* a-InGaO (In:Ga = 1:5), O atom (bonded to 1 In and 2 Ga; 2.86 Å from the defect) at an O vacancy with one H 2.8 Å away (charge -1; as H on metal; the missing O was bonded to 3 Ga; the metals nearest to the vacant site are Ga at 1.5 Å, Ga at 1.7 Å, Ga at 2.2 Å, Ga at 3.2 Å and Ga at 3.3 Å): LAK on r2SCAN geometries (remark: such values missed their lab check; a learned potential made the glass; metals trap two of the electrons, and in HSE06 such forms are almost never as stable as charge +1) ¹⁷O QCC (C_Q) 4.88 MHz
* amorphous In-Ga-Zn-O (In:Ga:Zn = 1:4:1), O atom (bonded to 2 Ga and 1 Zn at 1.82 to 1.96 Å), melt-quench model no. 7, without defects: DFT (r2SCAN) (remark: such values missed their lab check; a learned potential made the glass) ¹⁷O QCC (C_Q) -4.81 MHz, asymmetry parameter of the nuclear quadrupole interaction 0.74
* a-GaZnO (Ga:Zn = 2:1), O atom (bonded to 2 Ga and 1 Zn at 1.85 to 1.90 Å) (the lower in coupling of 2 such), melt-quench model no. 3, without defects: DFT (r2SCAN) (remark: such values missed their lab check; a learned potential made the glass) ¹⁷O QCC (C_Q) 3.57 MHz, asymmetry parameter of the nuclear quadrupole interaction 0.26
* a-InGaO (In:Ga = 1:2), O atom (bonded to 1 In and 2 Ga; 3.54 Å from the defect) at an O vacancy (charge 0; the missing O was bonded to 2 In and 1 Ga; nearest metals In at 1.8 Å, Ga at 1.8 Å, In at 2.5 Å, Ga at 3.6 Å and Ga at 3.6 Å): DFT (r2SCAN) (remark: such values missed their lab check; a learned potential made the glass) ¹⁷O QCC (C_Q) 4.90 MHz, asymmetry parameter of the nuclear quadrupole interaction 0.35
* amorphous In-Ga oxide (In:Ga = 2:1), O atom (bonded to 3 In and 1 Ga at 1.94 to 2.34 Å), defect-free, quenched sample 6: HSE06 on r2SCAN geometries (remark: such values missed their lab check; a learned potential made the glass) ¹⁷O QCC (C_Q) -2.70 MHz